[MACE-MPA-0 (machine-learned potential)] GaAl2As3 in Imm2, -2.4% uniaxial strain along [100]: mean atomic volume = 23.3 Å³ per atom